First-principles data

When Ag2P3O9 (space group #193) is calculated with r2SCAN meta-GGA (remark: the magnetic order is undecided), the net magnetization is 0.07 Bohr magnetons per atom. We ran r2SCAN meta-GGA on Lu2TlC (space group P63/mmc) and found that its net magnetization is 0.00 Bohr magnetons per atom. We ran r2SCAN meta-GGA on ScMn6Si6 (space group #191) and found that its net magnetization is 0.00 Bohr magnetons per atom. We ran r2SCAN meta-GGA on NiCdIn4 (space group #140) and found that its net magnetization is 0.00 Bohr magnetons per atom. We ran r2SCAN meta-GGA on ErRhGe (space group #62) (remark: 4f moments left out) and found that its net magnetization is 0.00 Bohr magnetons per atom. We ran r2SCAN meta-GGA on Mg2IrGa3 (space group #194) and found that its net magnetization is 0.00 Bohr magnetons per atom. When potassium cadmium trichloride (space group #62) is calculated with r2SCAN meta-GGA, the net magnetization is 0.00 Bohr magnetons per atom. When Y3ZnN (space group Pm-3m) is calculated with r2SCAN meta-GGA, the net magnetization is 0.00 Bohr magnetons per atom.